* NiSi [Pnma], free-standing (001) slab, 3.06 nm thick,, 44-atomic-layer slab, both surfaces Si-terminated, unrelaxed spacing of 0.59 Å to the subsurface Ni layer, T = 300 K, transport along [010]: DFT-r2SCAN (remark: not checked against measurements; a slightly lower magnetic state may exist) ballistic conductance per width 20.2 G₀/nm, ballistic conductance per cross-sectional area 0.510 ×10¹⁵ S/m², ratio to the bulk's ballistic conductance per area 0.901, ratio to the bulk's conductivity (at the same constant relaxation time) 0.777
* RuO₄ adsorbed on fluorinated monoclinic HfO₂(001) with 7.6 bridging F per nm², coverage 0.95 × 10¹⁴ cm⁻², molecular state: r2SCAN+rVV10 (remark: one of several forms of this termination; the surface is metastable, as it has a lower form) shortest bond from adsorbate O to surface Hf 2.30 Å, largest change in Ru-O bond length on adsorption 0.029 Å
* reaction Me-amd* → CH3NC(CH2)NCH3* + H* on Si-terminated MnP-type RhSi(011) (axes b < a < c), Me-amd: N,N'-dimethylacetamidinate: optB88-vdW//rev-vdW-DF2 (remark: the same calculation in rev-vdW-DF2 missed its lab check) activation barrier from the adsorbed reactant 1.23 eV
* bare Ru(0001), reaction [C6H17N2Si]* + Ta(NMe2)5 → NMe2* + [C6H17N2Si]Ta(NMe2)4* (Ta(NMe2)5 = pentakis(dimethylamido)tantalum) at a full inhibitor layer of bis(dimethylamino)dimethylsilane (bound by SiMe2(NMe2)2 → SiC6H17N2* + ½ H2; 1.9 per nm²), less one molecule per cell,, 1.57 nm² cell, gas at 10 Pa: transition-state theory on rev-vdW-DF2//r2SCAN+rVV10 (remark: not checked against measurements; a structure isn't fully relaxed; from a constrained structure, not a true saddle; the final products' energy is unknown; with estimated vibrations) log10 of the net rate per site in s⁻¹, ignoring competing reactions (150 °C) -31.5, log10 of the net rate per site in s⁻¹, ignoring competing reactions (250 °C) -26.8, log10 of the net rate per site in s⁻¹, ignoring competing reactions (350 °C) -23.6
* gaseous InMeF, name: fluoro(methyl)indium: ωB97M-V//ωB97X-D3(BJ) In 5s share of the orbital emptied by vertical ionization 36 %, In 5p share of the orbital emptied by vertical ionization 24 %, C 2p share of the orbital emptied by vertical ionization 22 %, F 2p share of the orbital emptied by vertical ionization 7 %, share of the orbital emptied by vertical ionization that lies outside the free atoms' occupied shells 7 %, root-mean-square radius of the orbital emptied by vertical ionization 1.9 Å
* SiO₂ on the (001) surface of relaxed Si₀.₅Ge₀.₅, Ge atom (bonded to 1 H at 1.53 Å, 2 Si at 2.34 to 2.41 Å and 1 Ge at 2.47 Å; 0.5 Å into the Si0.5Ge0.5 from the interface) in a stack: DFT-HSE06 (remark: one small model of the interface; the alloy is an ordered stand-in) intrinsic-atomic-orbital (IAO) charge of Ge (ground state) -0.03 e
* gas-phase protolysis Ru(C2H5)Cp(CO)2 + HCl → RuCpCl(CO)2 + C2H6: ωB97X-D3(BJ) reaction entropy at 298 K and 1 bar 10.9 J/(mol K), zero-point contribution to the reaction enthalpy 9.1 kJ/mol
* short-circuited metal-ferroelectric-metal capacitor with (001)-oriented Pca21 Hf₀.₅Zr₀.₅O₂ and RuAl(110) electrodes, 8 cation layers thick, ordered alloy, CsCl-type RuAl strained to match the film, abrupt interfaces, single domain, polarization relative to cubic fluorite: LDA on r2SCAN+rVV10 geometries (remark: the same calculation in HSE06 missed its lab check) electron barrier (interface that the polarization points away from) 1.39 eV, electron barrier (interface that the polarization points toward) 1.27 eV, hole barrier (interface that the polarization points away from) 2.60 eV, hole barrier (interface that the polarization points toward) 2.73 eV